[r2SCAN+rVV10 with HSE06 band edges] zinc-blende BN(110)/PdS(101): valence band offset ΔE_v (positive if lower in PdS) = -1.34 eV, conduction band offset ΔE_c (positive if lower in PdS) = 3.57 eV
[r2SCAN+rVV10 with HSE06 band edges] InS(010)/Sm2O2Te(101) (remark: 4f levels left out): valence band offset ΔE_v (positive if lower in Sm2O2Te) = -1.58 eV, conduction band offset ΔE_c (positive if lower in Sm2O2Te) = -1.72 eV
[DFT-HSE06] CdGeAs2(100)/MgSiAs2(001), lattice match 3 (remark: not checked against measurements): valence band offset ΔE_v (positive if lower in MgSiAs2) = 0.38 eV, conduction band offset ΔE_c (positive if lower in MgSiAs2) = -0.92 eV
[r2SCAN+rVV10 with HSE06 band edges] LaRhO3(100)/K2Se(110): valence band offset ΔE_v (positive if lower in K2Se) = 0.73 eV, conduction band offset ΔE_c (positive if lower in K2Se) = -0.08 eV
[r2SCAN+rVV10 with HSE06 band edges] Fd-3m ZnGa2O4(100) on I4/mmm Ba3In2O6(001): valence band offset ΔE_v (positive if lower in Ba3In2O6) = -2.93 eV, conduction band offset ΔE_c (positive if lower in Ba3In2O6) = -0.63 eV
[r2SCAN+rVV10 with dielectric-dependent hybrid r2SCAN band edges] BeTe(110)/Ga2AsP(100) [zincblende (110)] (remark: not checked against measurements): valence band offset ΔE_v (positive if lower in Ga2AsP) = -0.12 eV, conduction band offset ΔE_c (positive if lower in Ga2AsP) = 0.76 eV
[r2SCAN+rVV10 with HSE06 band edges] Li3NbO4(110)/InGaP2(100) [zincblende (110)]: valence band offset ΔE_v (positive if lower in InGaP2) = -2.55 eV, conduction band offset ΔE_c (positive if lower in InGaP2) = 1.15 eV
[r2SCAN+rVV10 with HSE06 band edges] R-3 ScCl3(0001) on P-3m1 BaMg2Sb2(0001): valence band offset ΔE_v (positive if lower in BaMg2Sb2) = -4.53 eV, conduction band offset ΔE_c (positive if lower in BaMg2Sb2) = -0.54 eV